- Mg$_{2}$La$_{3}$In$_{4}$ [C2/m, no. 12]: PET-MAD-S 1.6 (machine-learned potential) lowest optical phonon at the zone centre (negative if imaginary) 33.96 cm⁻¹